Computed values

Crystal, Case, Functional, Remark, Initial-state Zn 1s core-level shift (CLS) from the mean Zn binding energy in the defect-free film [eV], Change in the atom's initial-state Zn 1s binding energy on introducing the defect [eV]
amorphous InGaZnO4, "Zn atom (bonded to 5 O; 3.92 Å from the defect) at interstitial H (charge -1; as H on metal; nearest metals Zn at 1.8 Å, Ga at 1.8 Å, In at 2.1 Å, In at 2.7 Å and Zn at 3.1 Å)", DFT-r2SCAN, "not checked against measurements; a learned potential made the glass; usually not the lowest form at this charge; without the cell's charged background, about 0.2 eV higher per unit of positive charge; with the core hole its sign may differ", -0.05, -0.01